Computed values

With the study of adsorption in BEEF-vdW (on RPBE's structures), we obtain for Ag4MgAl3O8 (10-11) [R-3m, no. 166] (slab: large) a Bayesian error estimate σ for the adsorption energy of oxygen (BEEF-vdW) of 0.13 eV, a σ(E_ads) of OOH from the BEEF-vdW ensemble of 0.39 eV and a BEEF-vdW ensemble spread of the difference between the O* and OOH* binding energies of 0.30 eV.
Calculations on PbLa2Sb2Te3 (001) [P4/nmm, no. 129] (slab: large) with the study of adsorption in BEEF-vdW (on RPBE's structures) yield a Bayesian error estimate σ for the adsorption energy of oxygen (BEEF-vdW) of 0.43 eV.